[r²SCAN+U+rVV10] MoOF (C2/m): bulk over shear modulus = 1.59, longitudinal sound speed = 4.65 km/s, transverse sound speed = 2.72 km/s, mean sound speed = 3.02 km/s, Debye temperature = 385 K, minimum lattice thermal conductivity = 1.0 W/(m K)
[DFT-r2SCAN] delta-Pd2Al3 (remark: metallic, and in good metals electrons carry most of the heat): bulk over shear modulus = 1.91, longitudinal sound speed = 6.26 km/s, transverse sound speed = 3.47 km/s, mean sound speed = 3.87 km/s, Debye temperature = 458 K, minimum lattice thermal conductivity = 1.2 W/(m K)
[DFT-r2SCAN] AuInCr4S8 (F-43m): bulk over shear modulus = 2.53, longitudinal sound speed = 5.43 km/s, transverse sound speed = 2.76 km/s, mean sound speed = 3.09 km/s, Debye temperature = 345 K, minimum lattice thermal conductivity = 0.85 W/(m K)
[DFT-r2SCAN] MoPt2Cu (P4/mmm) (remark: metallic, and in good metals electrons carry most of the heat): bulk over shear modulus = 2.13, longitudinal sound speed = 4.99 km/s, transverse sound speed = 2.68 km/s, mean sound speed = 3.00 km/s, Debye temperature = 368 K, minimum lattice thermal conductivity = 0.98 W/(m K)
[DFT-r2SCAN] La4PtAu3 (Pmm2) (remark: metallic, and in good metals electrons carry most of the heat): bulk over shear modulus = 4.39, longitudinal sound speed = 3.07 km/s, transverse sound speed = 1.28 km/s, mean sound speed = 1.45 km/s, Debye temperature = 144 K, minimum lattice thermal conductivity = 0.35 W/(m K)
[r²SCAN+rVV10] YBr3 (R-3): bulk over shear modulus = 1.87, longitudinal sound speed = 2.32 km/s, transverse sound speed = 1.30 km/s, mean sound speed = 1.44 km/s, Debye temperature = 132 K, minimum lattice thermal conductivity = 0.26 W/(m K)
[r²SCAN+rVV10] Zr2BrCl3 (P-6m2): bulk over shear modulus = 1.60, longitudinal sound speed = 3.95 km/s, transverse sound speed = 2.31 km/s, mean sound speed = 2.56 km/s, Debye temperature = 270 K, minimum lattice thermal conductivity = 0.60 W/(m K)
[r²SCAN+U+rVV10] Mn4SiO4(TeO3)Cl2 (P2_1/m): bulk over shear modulus = 3.34, longitudinal sound speed = 4.75 km/s, transverse sound speed = 2.20 km/s, mean sound speed = 2.48 km/s, Debye temperature = 301 K, minimum lattice thermal conductivity = 0.85 W/(m K)